* rutile (TiO₂), Cu_Ti, charge -1, spin 1, about D2h symmetry, nucleus: Ti with 6 O at 1.92 to 2.04 Å, 3.52 Å from the atom with the most spin, mean of 4 alike: PBEsol on HSE06 geometries (remark: hardly checked against measurements for such a metal) isotropic ⁴⁷Ti hyperfine coupling a -0.63 MHz, axial ⁴⁷Ti hyperfine coupling b (A∥ = a + 2b) -0.24 MHz